First-principles data

[r2SCAN+rVV10] HoOBr in P4/ncc (remark: 4f moments left out): magnetization M = 0.00 μB/atom
[r²SCAN] Zr9O in P-1: magnetization M = 0.00 μB/atom
[r²SCAN] RbNaIn₂Te₄ in P4/nbm: magnetization M = 0.00 μB/atom
[r²SCAN] KPt₃IrO₈ in R3̄m: magnetization M = 0.00 μB/atom
[r2SCAN+D4] (SOCl₂)₂(Cl₂) in P1̄: magnetization M = 0.00 μB/atom
[GGA-PBE] Ce₂Co₃Si in P6₃/mmc: magnetization M = 0.00 μB/atom
[r2SCAN+rVV10] Li2SiAs2 in P212121: magnetization M = 0.00 μB/atom
[r2SCAN+rVV10] LaGeI in P4/nmm: magnetization M = 0.00 μB/atom
[r2SCAN+D4] LiOH·3H₂O in P6₃: magnetization M = 0.00 μB/atom
[r²SCAN] L12 TaIr₃ in Pm3̄m: magnetization M = 0.00 μB/atom
[HSE06] NaPO₃ in C2: magnetization M = 0.00 μB/atom
[r²SCAN] Mo2O5 in I41/amd: magnetization M = 0.00 μB/atom
[r²SCAN] Co₃F₁₄ in P3̄: magnetization M = 0.41 μB/atom
[r2SCAN+U] LaBiMoO6 in Pcca: magnetization M = 0.00 μB/atom
[r²SCAN] Ba₂Zn₃Sn in P6/mmm: magnetization M = 0.00 μB/atom
[r²SCAN] Y2Au3Ga5 in P-4m2: magnetization M = 0.00 μB/atom